First-principles data

[r2SCAN+U] (001)-oriented Mn₄NiO₅ surface (No. 87): surface energy γ = 0.84 J/m2